Calculated properties

crystal & space group & case & method & remark & result & measured \\
\hline
BaCaPb & Pnma & under 2 GPa pressure & HSE06 & - & calculated smallest direct gap 0.653 eV & - \\
Ni$_5$Au & P4/mmm & - & PET-OMat-S (machine-learned potential) & - & elastic constant C44 97.30 GPa; Poisson's ratio (Hill average) 0.348; longitudinal speed of sound in a polycrystal 4.898 km/s; transverse speed of sound in a polycrystal 2.364 km/s; elastic Debye temperature 345.3 K & - \\
Sc$_4$TiCd$_5$ & P4/mmm & (110) biaxial strain, ε = -0.5% & HISS & - & density of states within about 0.2 eV of the Fermi level 0.463 states/eV per atom; spin polarisation near the Fermi level -5.56 %; largest spin moment on one atom 1.240 μB & - \\
ordered Hf$_{1.5}$Zr$_{2.5}$Zn & Amm2 & - & r2SCAN & - & volume 21.1 Å³ per atom & - \\
CoWSb$_2$ & P6$_3$/mmc & - & PET-OMat-S (machine-learned potential) & - & lowest optical phonon at the zone centre (negative if imaginary) 77.75 cm⁻¹ & - \\
Ga$_3$BPAs$_2$Sb & P1 & - & PET-OMAD-S (machine-learned potential) & - & shear modulus (Hill average) 47.24 GPa; Young's modulus (Hill average) 117.3 GPa; Poisson's ratio (Hill average) 0.242; Vickers hardness (empirical estimate) 7.133 GPa; longitudinal speed of sound in a polycrystal 5.128 km/s; transverse speed of sound in a polycrystal 2.993 km/s & - \\
RbTe & P$\bar{6}$2m & under 1 GPa pressure & mBEEF & - & calculated smallest direct gap 1.445 eV & - \\
C$_6$H$_6$INO & P2$_1$ & - & HISS+SOC & - & calculated band gap 4.62 eV & - \\
HfTiW$_2$C$_3$ & Cm & - & PBEsol & - & density of states within about 0.2 eV of the Fermi level 0.362 states/eV per atom & - \\
ordered CrS$_{1.5}$Se$_{0.5}$ & P3m1 & - & PET-OMat-S+D3(BJ) (machine-learned potential) & without LO-TO splitting & highest zone-center phonon 499 cm⁻¹ & - \\
Mn$_2$RuZnC & P4/mmm & - & vdW-DF2 & not the ground state; doubtful & volume 13.2 Å³ per atom & - \\
Hf$_2$CrMn$_3$ & R$\bar{3}$m & (10$\bar{1}$0) biaxial strain, ε = +1.2% & PBEsol & - & density of states within about 0.2 eV of the Fermi level 0.996 states/eV per atom; spin polarisation near the Fermi level 35.61 %; largest spin moment on one atom 0.948 μB; energy relative to the unstrained cell 3.544 meV/atom; mean in-plane stress, positive in tension 3.388 GPa & - \\
HfZrCSi & R3m & - & PBEsol & - & volume 15.5 Å³ per atom & - \\
Nb2W2CN2 & C2 & C2 order & HSE06 & - & calculated band gap 0.00 eV & - \\
In$_3$Ga$_5$N$_5$As$_3$ & Pmm2 & - & PBEsol & - & formation energy -0.10 eV per atom & - \\
orthorhombic FeS3U & Cmcm & +0.8% strain applied along the [001] axis & PBEsol & - & lattice constant a 3.624 Å; lattice constant b 10.29 Å; lattice constant c 8.501 Å; density 8.172 g/cm³; mean distance to the nearest neighbour 2.368 Å; shortest distance from Fe to its first shell of neighbours 2.266 Å & - \\
PbO & Pnma & - & r2SCAN+rVV10 & - & lattice constant a 12.06 Å; lattice constant b 3.498 Å; lattice constant c 3.546 Å; density 9.913 g/cm³; mean distance to the nearest neighbour 2.225 Å & PbO (litharge, P4/nmm): density = 9.334 g/cm³ (300 K, X-ray cell volume) \\
CuAgZnBr4 & P1 & P1 order with 67% unlike pairs & OFR2 & doubtful: it includes the strain energy of another functional's geometry & energy relative to the P222 order 12.36 meV/atom & - \\
pyrite-type GeN$_2$ & - & ε_[111] = -2%, uniaxial & r2SCAN & - & median energy of the optical transitions 8.933 eV; energy relative to the unstrained cell 7.050 meV/atom; uniaxial stress, positive in tension -12.83 GPa & - \\
LaNiO$_3$ & R$\bar{3}$c & - & r2SCAN & - & density of states within about 0.2 eV of the Fermi level 0.297 states/eV per atom & - \\
Ni$_2$MoS$_2$Se$_4$ & P3m1 & - & LDA & - & formation energy -0.43 eV per atom & - \\
CaCu$_2$O$_2$ & I4$_1$/amd & - & mBJ & - & calculated smallest direct gap 1.968 eV & - \\
HfWS2Te2 & P3m1 & - & HSE06 & doubtful: it includes the strain energy of another functional's geometry & formation energy -0.68 eV per atom & - \\
Sc2CoGa & P4/mmm & - & r2SCAN & - & magnetic moment 0.20 μB per atom & - \\